First-principles data

formula, symmetry, case, theory, remark, result
gas-phase dissociative ionization e⁻ + Mo(EtCp) → Mo⁺ + EtCp + 2 e⁻, -, -, ωB97M-V//ωB97X-D3(BJ), not checked against measurements, 0 K thermochemical limit for the reaction 9.17 eV
the reaction CHCH2CHC* → CCH2CHC* + H* on Rh(211), -, -, RPBE//rev-vdW-DF2, -, energy barrier for the surface reaction from the adsorbed initial state 0.52 eV
pristine (-111) facet of m-HfO2, -, "one impact of a neutral 35 eV Ar atom, incident along the normal, aimed at a point 0.1 Å from the middle of the widest gap between the top atoms, on a line that passes 0.30 Å from O 2.0 Å below the top and 1.78 Å from Hf 1.5 Å below the top, slab at 0 K, depths below the host's highest atom, negative above it", r²SCAN molecular dynamics, "one trajectory, not a mean", instantaneous penetration depth of the projectile at 1 fs -2.57 Å; instantaneous penetration depth of the projectile at 6 fs -1.92 Å; instantaneous penetration depth of the projectile at 11 fs -1.27 Å; instantaneous penetration depth of the projectile at 16.1 fs -0.62 Å; instantaneous penetration depth of the projectile at 21.3 fs 0.02 Å; instantaneous penetration depth of the projectile at 27.4 fs 0.66 Å
C54 Si2Ti, -, "N at an interstitial site (N_i), in the lowest form on its migration path", r2SCAN, a rival form or path lies close; not checked against measurements, defect relaxation volume 8.5 Å^3
the asymmetric 90° grain boundary (1 0 0)/(0 1 0) in δ-Ni2Si, -, -, PBEsol, not checked against measurements, grain-boundary energy γGB 0.98 J m-2
"hydroxylated rutile SnO2(110), with 4.7 terminal OH and 4.7 bridging OH per nm²", -, "reaction O-H* + (O)2Sn(NMe2)2* → (O)3Sn(NMe2)* + HNMe2 (later ligand exchange; following O-H* + Sn(NMe2)4 → O-Sn(NMe2)3* + HNMe2 and then O-H* + O-Sn(NMe2)3* → (O)2Sn(NMe2)2* + HNMe2; the grafted Sn is bonded to two O of the surface), 1.29 nm² cell", rev-vdW-DF2//r²SCAN+rVV10, not checked against measurements; sensitive to the slab's thickness; the proton has already passed before the step; the starting fragment isn't quite the equation's, "reaction energy with products at infinite separation 1.86 eV; ΔEr at the best site identified, products at infinite separation 0.96 eV"
Mo(110) (clean surface), -, "Cl atom (in Cl3MoO; bonded to Mo, and to 3 Mo of the surface) of the adsorbed product of the step MoOCl4 → MoOCl3* + Cl*, coverage 0.89 per nm²", r²SCAN on r²SCAN+rVV10 geometries, the product may have lower forms, "Bader charge on Cl in the ground state -0.66 e; Cl Bader charge (core-hole state, incl. hole charge) -0.13 e; Bader electrons gained by the adsorbate upon core-hole creation (overestimates the charge transfer) 0.61"
CH2C(CH2)NH2* dissociation to CH2C(CH)NH2* and H* on the Mo/N termination of β-Mo2N(001), -, -, harmonic transition-state theory on optB88-vdW//rev-vdW-DF2, the same calculation in rev-vdW-DF2 missed its lab check on barriers; the program warned about an electronic state, "log10 of the forward rate constant in s⁻¹ at 200 °C 7.9; log10 of the forward rate constant in s⁻¹ at 300 °C 8.7; log10 of the forward rate constant in s⁻¹ at 400 °C 9.3; log10 of the site-normalized backward rate constant in s⁻¹ at unit coverages, 300 °C 6.3"
3-atom Ru cluster on the β-Si3N4(10-10) surface terminated by 4.5 NH2 and 4.5 NH per nm², -, unreacted with the surface, PBEsol, the same calculation in r2SCAN+rVV10 missed its lab check; may include a change of the surface itself; rests on an intact structure that is metastable against reacting with the surface, energy of the heaped or upright form less the flat-lying form 0.04 eV
"InGaZnO4 (amorphous, quench rate = 3 K/ps)", -, "In atom (bonded to 7 O; to 6 O without the defect; 3.65 Å from the defect) at an O vacancy (charge 0; the missing O was bonded to 2 Ga and 1 Zn; nearest metals Ga at 1.4 Å, Zn at 1.4 Å, Ga at 2.1 Å, Zn at 3.5 Å and Zn at 3.6 Å)", LAK on r²SCAN geometries, "such values missed their lab check, which had only other elements; a learned potential made the glass", C_Q (e²qQ/h) of ¹¹⁵In -71 MHz
fcc Cu(111) / one sheet of h-BN / fcc Cu(111) junction, -, "listed from the bottom up, strained by up to 0.3%, close-packed rows parallel, the two leads twinned, taking the sheet's zigzag rows", r²SCAN+rVV10, the same calculation in r2SCAN missed its lab check; an idealized interface, work of adhesion (between the h-BN and the upper Cu) 0.59 J/m²
Co3Ga16Y4, P4/mmm, r2SCAN structure, LAK + Boltzmann transport with a constant mean free path, the same calculation in r2SCAN missed its lab check; so anisotropic that a polycrystal's value can lie far from the mean, "initial slope dρ_H/dB of the ordinary Hall resistivity for B ∥ a at 295 K (negative if electron-like) -19.1 ×10⁻¹⁰ m³/C; initial slope dρ_H/dB of the ordinary Hall resistivity at 295 K for B ∥ c (negative if electron-like) 0.181 ×10⁻¹⁰ m³/C; ordinary Hall effect (OHE) coefficient averaged over orientations at 295 K (weak field, negative for electrons) -12.7 ×10⁻¹⁰ m³/C"
Ru(0001) (clean surface), -, "C atom (in CH3; bonded to 3 H, and to 3 Ru of the surface) of reacted SiMe3(NHSiMe3) (split into C5H16NSi2 (on Ru) and CH3 (on Ru)), coverage 0.99 per nm²", r²SCAN+rVV10, other products may be lower, length of the shortest carbon–hydrogen bond 1.09 Å; longest C–H bond length 1.17 Å; shortest C–Ru_surf bond distance 2.18 Å; C-Ru bond length to surface (max) 2.36 Å; height relative to the topmost heavy atom of the surface before adsorption 1.7 Å
perovskite cell of 8 SrTiO3 units with co-substitution of 2 Sr by La and 2 Ti by Sc, -, "one quasi-random cell, stress-free, space group Cc, pseudocubic axes a ≤ b ≤ c", r²SCAN+rVV10, not checked against measurements; omits the quantum motion that keeps real SrTiO3 non-polar; includes local shifts around the defects, average polar displacement of Ti along a 0.052 Å; mean polar off-centring of titanium along the b axis 0.052 Å; c component of the average Ti polar displacement 0.082 Å
fragmentation of the vapor-phase tetrahydrofuran complex TaCl5(C4H8O) on electron capture into Cl⁻ and TaCl4(C4H8O), -, thf: tetrahydrofuran, PBE0-D3(BJ)//ωB97X-D3(BJ), not checked against measurements, 0 K thermochemical limit for the reaction 0.18 eV
Rh_5/h-BN monolayer, -, "lowest form found, unreacted with the surface", r²SCAN+rVV10, this method missed its lab check, "energy per atom to break the cluster up completely into isolated adatoms on the surface 2.06 eV; reaction energy for cluster(N) → cluster(N−1) + isolated adatom, all adsorbed 3.06 eV; E_form per atom (vs. bulk metal) 2.73 eV; cohesive energy per atom of the adsorbed cluster, including its bonding to the surface, vs. free atoms (positive = bound) 3.06 eV; fragmentation energy into adsorbed clusters of 3 and 2 atoms 4.37 eV"